FeCo9Pd2 (space group P3m1)
functional: r2SCAN
remark: without LO-TO splitting
highest zone-center phonon frequency: 307 cm⁻¹

NpFe2Si2 (space group I4/mmm)
functional: PBEsol
remark: without LO-TO splitting
highest zone-center phonon frequency: 431 cm⁻¹